DFT results

Within optB88-vdW, the (100) surface of YCoSb2 (space group P4/nmm) (8.5 Å film) is found to have a net magnetization of 0.1 μ_B/atom.
Within HSE06, Co1 Fe5 Pt4 (space group Pmmm) is found to have a net magnetization of 2.0 μ_B/atom.
Within HISS, Nd2Ni2Al (space group Immm) is found to have a net magnetization of 1.2 μ_B/atom.
a Ba1 Cr1 O4 Sr1(010) slab (space group P2₁/m) (14.4 Å slab) was studied in PBEsol, where its net magnetization equals 0.3 μ_B/atom.